{"formula": "K2MgH3F", "sg": "#71", "case": "+2% (001) biaxial strain, out-of-plane dimension fixed", "xc": "DFT (LDA)", "energy relative to the unstrained cell [meV/atom]": 2.699, "mean in-plane stress, positive in tension [GPa]": 1.692}
{"formula": "Al2BP2As", "sg": "#119", "case": "(001) plane strained biaxially by -1.6%", "xc": "PET-OMat-S (machine-learned potential)", "energy relative to the unstrained cell [meV/atom]": 4.628, "mean in-plane stress, positive in tension [GPa]": -2.592}